Simulation summary

When the reaction O-H* + SiH4 → O-SiH3* + H2 on amorphous SiO2 with 4.1 OH/nm² (at a gas pressure of 10 Pa, in a 1.45 nm² simulation cell) is calculated with transition-state theory on rev-vdW-DF2//r²SCAN+rVV10 (remark: not checked against measurements; one patch of a glass that a learned potential made; the slab has a lower form), the log10 of the rate constant of desorption of the gaseous product in s⁻¹ (250 °C) is 12.4.